Calculated properties

Q: What does PBE+D3(BJ) give for trigonal Te (space group P3121)?
A: The lattice constant a is 4.297 Å, the lattice constant c is 5.956 Å, the density is 6.675 g/cm³, the mean distance to the nearest neighbour is 2.938 Å, the shortest distance from Te to its first shell of neighbours is 2.938 Å and the longest distance from Te to its first shell of neighbours is 2.938 Å.
Experiment gives Te (P3121) a = 4.46, c = 5.95 Å (trigonal) and a density of 6.24 g/cm³ (hexagonal-rhombohedral, 293 K).

Q: What does PBEsol give for the tantalum niobium oxide TaNb₃O₈ (space group Cmmm)?
A: The lattice constant a is 6.959 Å, the lattice constant b is 6.967 Å, the lattice constant c is 5.773 Å, the density is 6.973 g/cm³, the mean distance to the nearest neighbour is 2.012 Å and the shortest distance from Nb to its first shell of neighbours is 2.004 Å.

Task: estimate the PBE result for MgCd2SSe2 (space group Imm2) (-3.6% biaxial strain in the (001) plane).
Answer: lattice constant a 4.107 Å, lattice constant b 12.34 Å, lattice constant c 6.295 Å, density 4.572 g/cm³, mean distance to the nearest neighbour 2.534 Å and shortest distance from Se to its first shell of neighbours 2.578 Å

Task: estimate the PBE result for the potassium bismuth zirconium oxide KBiZr₂O₆ (space group C2/m) ((010) biaxial strain, ε = +0.75%).
Answer: lattice constant a 11.98 Å, lattice constant b 5.764 Å, lattice constant c 5.985 Å, density 4.625 g/cm³, mean distance to the nearest neighbour 2.117 Å and shortest distance from O to its first shell of neighbours 1.911 Å